{"compound": "amorphous Si3N4 with 4.3 NH2 and 4.3 NH per 100 Å² of surface", "system": "reaction Zr(NMe2)4 → ZrC8H24N4* (in which the surface's N-Si bond parts; Zr(NMe2)4 = tetrakis(dimethylamido)zirconium), 1.16 nm² cell, gas at 10 Pa", "method": "transition-state theory on r2SCAN+rVV10", "remark": "this method missed its lab check on sticking probabilities; its edge-sharing tetrahedra may be unusually reactive; one patch of a glass that a learned potential made; other bonds change too; the slab has a lower form; with estimated vibrations", "log10 of the net rate per site in s⁻¹ at 150 °C, for this reaction in the absence of competing ones": -8.2, "log10 of the net rate per site in s⁻¹ at 250 °C, for this reaction in the absence of competing ones": -7.9, "log10 of the net rate per site in s⁻¹ at 350 °C, for this reaction in the absence of competing ones": -7.6, "log10 of the net rate per site in s⁻¹ at 450 °C, for this reaction in the absence of competing ones": -7.5}
{"compound": "OH-terminated amorphous SiO2 (4.1 OH nm⁻²)", "system": "reaction Ru(acac)2(CO)2 → Ru(acac)2(CO)* + CO (Ru(acac)2(CO)2 = bis(acetylacetonato)dicarbonylruthenium) at a full inhibitor layer of bis(dimethylamino)dimethylsilane (bound by SiMe2(NMe2)2 + H* → SiC4H12N* + C2H7N; 2.1 per nm²), 1.45 nm² cell, gas at 10 Pa", "method": "transition-state theory on ωB97M-V//r2SCAN+rVV10", "remark": "not checked against measurements; one patch of a glass that a learned potential made; the slab has a lower form; with estimated vibrations", "log10 of the net rate per site in s⁻¹ at 150 °C, for this reaction in the absence of competing ones": -17.0, "log10 of the net rate per site in s⁻¹ at 250 °C, for this reaction in the absence of competing ones": -14.5, "log10 of the net rate per site in s⁻¹ at 350 °C, for this reaction in the absence of competing ones": -12.8}